DFT results

1. low-density a-InGaZnO₄ (ρ = 4.75 g/cm³), Zn atom (bonded to 4 O; to 5 O without the defect; 2.49 Å from the defect) at an O vacancy (charge 0; the missing O was bonded to 2 In, 1 Ga and 1 Zn; nearest metals Ga at 2.0 Å, Zn at 2.5 Å, In at 2.6 Å, In at 2.9 Å and Zn at 3.3 Å): r²SCAN (remark: not checked against measurements; a learned potential made the glass; with the core hole its sign may differ) Zn 1s BE shift (initial state only) vs. mean Zn BE of the defect-free film 0.50 eV, ΔEB(Zn 1s, initial state) with respect to the same site in the defect-free cell 0.44 eV